## Cu native-oxide surrogate, Cu₂O(100) with 5.6 bridging OH per square nanometer, bis(cyclopentadienyl)cobalt adsorbed, simulation cell cross-section 1.43 nm²
r2SCAN+rVV10 results
closest approach of the molecule's H to any surface Cu atom: 2.49 Å
largest Co-C bond stretch on adsorption: 3 %
Q_Bader(adsorbate): 0.00 e

## bare Cu(111), tetrakis(tert-butoxo)hafnium adsorbed on a full inhibitor layer of acetylacetone (enol) (bound by Hacac → C5H7O2* + ½ H2; 2.7 per nm²), 1.48 nm² cell
r2SCAN+rVV10 results
remark: the inhibitors move aside, over an unknown barrier
closest approach of the molecule's H to any surface Cu atom: 2.69 Å
height of the precursor Hf atom above the topmost heavy atom of the undisturbed layer: 2.8 Å
Q_Bader(adsorbate): -0.04 e